Simulation summary

Compound  Case  Functional  Remark  ΔE_ads (negative means binding) [eV]
SiMe3(OMe) adsorbed on amorphous SiO2 with 4.1 OH per nm²  coverage 0.69 per nm², intact  r²SCAN+rVV10  this method missed its lab check; one small patch, and a learned potential made the glass; the surface is metastable, as it has a lower form  -1.04